When cubic SrO(100)/cubic ZnS(110) is calculated with r²SCAN+rVV10, the work of separation is 0.746 J/m², the shortest distance across is 1.97 Å and the interface dipole is -2.34 eV. When cubic TiN(100)/hexagonal V2AlC(0001), lattice match 2 is calculated with r²SCAN+rVV10, the work of separation is 3.07 J/m², the shortest distance across is 2.07 Å and the contact potential is -2.08 eV. When cubic ScS(100)/cubic VN(100) is calculated with r²SCAN+rVV10, the work of separation is 1.19 J/m², the shortest distance across is 2.16 Å and the contact potential is -0.966 eV. When cubic LiF(100)/cubic LaAlO3(100), lattice match 3 is calculated with r²SCAN+rVV10, the work of separation is 1.42 J/m², the shortest distance across is 1.92 Å and the interface dipole is -1.09 eV. We ran r²SCAN+rVV10 on tetragonal Ba2ZrS4(101)/rhombohedral GeSb2Te4(0001) and found that its work of separation is 0.299 J/m², its shortest distance across is 3.32 Å and its interface dipole is -0.611 eV. We ran r²SCAN+rVV10 on cubic ZnSe(110)/trigonal CaCd2Sb2(0001) and found that its work of separation is 0.497 J/m², its shortest distance across is 2.71 Å and its interface dipole is 0.471 eV. We ran r²SCAN+rVV10 on I41/amd ZrSiO4(100) on I41/amd ScVO4(100) and found that its work of separation is 2.12 J/m², its shortest distance across is 2.08 Å and its interface dipole is -0.101 eV. We ran r²SCAN+rVV10 on cubic PbF2(110)/orthorhombic BaTiO3(010) and found that its work of separation is 1.66 J/m², its shortest distance across is 2.09 Å and its interface dipole is -0.279 eV. We ran r²SCAN+rVV10 on cubic Mo(110)/hexagonal Lu(10-11) and found that its work of separation is 3.63 J/m², its shortest distance across is 2.77 Å and its contact potential is 1.24 eV. When cubic BaTe(100)/rhombohedral RbLaO2(10-11), lattice match 2 is calculated with r²SCAN+rVV10, the work of separation is 0.452 J/m², the shortest distance across is 2.56 Å and the interface dipole is 2.04 eV. When cubic TaC(100)/W(100) [Pm-3n] is calculated with r²SCAN+rVV10, the work of separation is 3.93 J/m², the shortest distance across is 2.28 Å and the contact potential is -1.49 eV. When P42/mnm MgF2(101) on C2/c CaAl4O7(100) is calculated with r²SCAN+rVV10, the work of separation is 0.940 J/m², the shortest distance across is 1.85 Å and the interface dipole is 1.44 eV. We ran r²SCAN+rVV10 on cubic Au(100)/trigonal BaMg2Sb2(10-11), lattice match 3 (remark: this method failed a lab check: work of separation) and found that its work of separation is 1.33 J/m². We ran r²SCAN+rVV10 on tetragonal ZnF2(110)/cubic BaS(100) and found that its work of separation is 0.501 J/m², its shortest distance across is 3.00 Å and its interface dipole is 0.627 eV. When R-3m Sb2Te2Se(0001) on F-43m CdSe(111)A is calculated with r²SCAN+rVV10, the work of separation is 0.360 J/m², the shortest distance across is 3.17 Å and the interface dipole is -0.343 eV. When R32 Ni3S2(01-12) on P63mc InN(11-20) is calculated with r²SCAN+rVV10 (remark: this method failed a lab check: work of separation), the work of separation is 1.53 J/m².